With HSE06+D3, we obtain for B3AsP2 (space group Cmc21) a calculated direct band gap of 1.66 eV and a density of 3.95 g cm⁻³.
Calculations on bismuth scandium oxide (space group R3c) with r2SCAN meta-GGA yield a calculated direct band gap of 3.69 eV.
Calculations on Cu$_2$ZnO$_2$ (space group P3$_1$21) with HSE06 hybrid DFT yield a calculated direct band gap of 2.16 eV.
With HSE06 hybrid DFT, we obtain for TiVO$_4$ (space group P4$_2$/m) a calculated direct band gap of 1.75 eV.